DFT results

Formula	Method	Unit cell dimension a [Å]	experimental value
rock-salt ytterbium(II) sulfide	SCAN	5.522	a = 5.68 Å